formula	symmetry	method	volume magnetization μ_0M [T]
RbNpSn2Br8	P2/m, no. 10	r²SCAN+rVV10	0.11